Computed values

When MoO3 [R3c] is calculated with r2SCAN+U, the G is 28 GPa and the tensile modulus is 67 GPa.
We ran r2SCAN on Ir6Ba3RbO19 [No. 146] and found that its G is 48 GPa and its tensile modulus is 128 GPa.
When SrPdS2O6 [No. 2] is calculated with r2SCAN+rVV10, the G is 18 GPa and the tensile modulus is 48 GPa.
We ran r2SCAN on Ni2NbLaSi2 [No. 187] and found that its G is 78 GPa and its tensile modulus is 197 GPa.